Computed values

Calculations on a nearest-neighbor Ge_Ga–Ca_Ga pair in wurtzite gallium mononitride (charge +1, spin 1/2, about C1 symmetry, nucleus: Ga with 4 N at 1.93 to 1.95 Å, 3.37 Å from the atom with the most spin) with HSE06 (remark: the isotropic part lacks core polarization) yield an isotropic hf interaction constant a of ⁶⁹Ga of -11.1 MHz and a ⁶⁹Ga anisotropic hyperfine parameter b (A∥ = a + 2b) of 0.53 MHz.